crystal  space group  case  method  remark  ΔE_f [eV]
orthorhombic Al9Nb2Ti  Fmmm  neutral O interstitial, 36-atom supercell, referenced to the pure elements  HSE06  doubtful: it includes the strain energy of another functional's geometry  -1.81
tetragonal Pt2BaAs2  I4/mmm  neutral missing Ba atom, 25-atom supercell, referenced to the pure elements  BEEF-vdW  doubtful: it includes the strain energy of another functional's geometry  3.77
SrGa2Se2Te2  Cccm  neutral Ga vacancy, 28-atom cell, from the pure elements  PBEsol+D3  doubtful: it includes the strain energy of another functional's geometry  3.03
tetragonal SnCu4Ba2Sb3  P-4m2  neutral B interstitial, 30-atom supercell, referenced to the pure elements  r2SCAN  -  2.31
BaPd6Si4  P-6m2  neutral Si-on-Pd antisite (11-fold site), 33-atom cell, from the pure elements  PBEsol  -  1.97
orthorhombic InNb12Sb3  Pmmm  neutral C interstitial, 32-atom supercell, referenced to the pure elements  PBEsol  -  1.64
rhombohedral AuRb2Cl  R-3m  neutral missing Cl atom, 28-atom supercell, referenced to the pure elements  r2SCAN+D4  -  4.66
tetragonal Pd2Ge  I4/mmm  neutral missing Pd atom, palladium-rich, 24 atoms/cell  mBEEF  doubtful: it includes the strain energy of another functional's geometry  1.74
tetragonal SnZr2SiTe2  P-4m2  neutral missing Te atom, 24-atom supercell, referenced to the pure elements  HSE06  doubtful: it includes the strain energy of another functional's geometry  3.33
SrMg11Pt  P-1  neutral Pt-on-Mg antisite (next to 8 Mg and 2 Pt), 26-atom cell, from the pure elements  LAK  doubtful: it includes the strain energy of another functional's geometry  -1.69
triclinic Ga4In3Sb7  P1  neutral missing Ga atom (site 1 of 4), 28-atom supercell, referenced to the pure elements  PBEsol  -  1.88
hexagonal Li3Sb  P63/mmc  neutral Li vacancy (9-fold site), under +2.4% of biaxial strain in the (0001) plane, 24-atom cell, Sb-rich  PBEsol  -  0.86
tetragonal ZnPd14Nb  P4/mmm  neutral missing Pd atom (site 4 of 5), 32-atom supercell, referenced to the pure elements  r2SCAN+D3(BJ)-ATM  -  1.32
cubic PdGeTe  P2_13  neutral Ge-on-Te antisite defect, 24-atom supercell, referenced to the pure elements  PBEsol  -  0.80
cubic ordered W0.75Mo0.25  Fm-3m  neutral Mo-on-W antisite defect (next to 4 Mo and 4 W), molybdenum-rich, 32 atoms/cell  PET-OMat-S (machine-learned potential)  -  -0.01
orthorhombic In3CuAu12  Amm2  neutral N interstitial, 32-atom supercell, referenced to the pure elements  PET-OMAD-S (machine-learned potential)  -  2.77
cubic InCo4S8  F-43m  neutral In-on-S antisite defect (4-fold site), 26-atom supercell, referenced to the pure elements  HSE06  doubtful: it includes the strain energy of another functional's geometry  1.75
orthorhombic ordered Ta0.5Nb1.5C  Pmn2_1  neutral Nb-on-Ta antisite defect, 24-atom supercell, referenced to the pure elements  PET-OMat-S (machine-learned potential)  -  0.23
tetragonal Al3Ga3P4As2  P-4m2  neutral missing Al atom (next to 4 P), 24-atom supercell, referenced to the pure elements  PET-OMat-S+D3(BJ) (machine-learned potential)  -  4.82
triclinic SnCd3K2P4  P1  neutral Cd-on-K antisite defect (6-fold site), 30-atom supercell, referenced to the pure elements  PET-MAD-S 1.6 (machine-learned potential)  -  2.23
Ti2CoNi2Si4  P-3m1  neutral Ni vacancy, 36-atom cell, from the pure elements  SevenNet-l3i5 (machine-learned potential)  -  1.63
monoclinic Mo3TiS6Se2  Pm  neutral Ti-on-Mo antisite defect (site 3 of 3), 24-atom supercell, referenced to the pure elements  rVV10  -  -0.45
monoclinic Si2CGe  Cm  neutral missing Si atom (site 3 of 8), 48-atom supercell, referenced to the pure elements  PBEsol  -  -2.62
hexagonal Zr4C2SbAs  P-6m2  neutral Zr-on-As antisite defect, 32-atom supercell, referenced to the pure elements  SevenNet-0 (machine-learned potential)  -  3.63